DFT results

Formula & Symmetry & Theory & E$_{f}$ [eV atom⁻¹] & experimental value \\
\hline
triclinic PbSbO(PO$_{4}$) & P-1, triclinic & DFT (r2SCAN) & -1.9 & - \\
Ni15PtAl4 & P4/mmm & DFT (r2SCAN) & -0.3 & - \\
cubic K$_{2}$SiCl$_{6}$ & Fm-3m, cubic & r2SCAN+rVV10 & -1.8 & - \\
CsRbKSb & P-3m1 & r2SCAN+rVV10 & -0.6 & - \\
tetragonal BaScO$_{2}$F & P4/mmm, tetragonal & DFT (r2SCAN) & -3.7 & - \\
monoclinic Ba$_{2}$Zn$_{2}$SnAs$_{4}$ & C2/m, monoclinic & r2SCAN+rVV10 & -0.7 & - \\
tetragonal YPd$_{2}$GeSi & P4/nmm, tetragonal & DFT (r2SCAN) & -0.9 & - \\
trigonal Ba$_{3}$AgFe$_{2}$O$_{9}$ & P-3m1, trigonal & r2SCAN+U & -1.9 & - \\
hexagonal SrZnSi & P-6m2, hexagonal & DFT (r2SCAN) & -0.5 & - \\
LaNi5Ga2 & Immm & DFT (r2SCAN) & -0.3 & - \\
triclinic FeVO$_{4}$ & P-1, triclinic & r2SCAN+U & -2.1 & formation enthalpy = -277.72 kcal/mol (298 K) \\
orthorhombic RhPt$_{3}$ & Pmmm, orthorhombic & DFT (r2SCAN) & 0.0 & - \\
tetragonal CsRb$_{2}$VSe$_{4}$ & I-42m, tetragonal & r2SCAN+rVV10 & -1.2 & - \\
Tl2AgUSe4 & P2/m & r2SCAN+rVV10 & -0.8 & - \\
Sc11Sb3O24 & P1 & DFT (r2SCAN) & -3.2 & - \\
monoclinic RbHSO$_{4}$ & P2$_{1}$/c, monoclinic & DFT (r2SCAN) & -1.7 & RbHSO4 (orthorhombic): formation enthalpy = -273.7 kcal/mol, or -1.696 eV/atom \\
Ni2Sn5 & C2/c & DFT (r2SCAN) & 0.0 & - \\
triclinic Ti$_{13}$Ni$_{2}$ & P-1, triclinic & DFT (r2SCAN) & -0.1 & - \\
tetragonal Mg$_{4}$Zn & I4/m, tetragonal & DFT (r2SCAN) & 0.0 & - \\
monoclinic U$_{2}$Os$_{3}$Si$_{5}$ & C2/c, monoclinic & DFT (r2SCAN) & -0.6 & - \\
trigonal LaYUO$_{6}$ & P-31c, trigonal & DFT (r2SCAN) & -3.6 & - \\
CaGa4Al & P6/mmm & DFT (r2SCAN) & -0.2 & - \\
monoclinic MnInTiTe$_{3}$ & P2$_{1}$/m, monoclinic & r2SCAN+rVV10 & -0.6 & - \\
monoclinic K$_{2}$LiPa$_{3}$S$_{8}$ & Cm, monoclinic & r2SCAN+rVV10 & -1.8 & - \\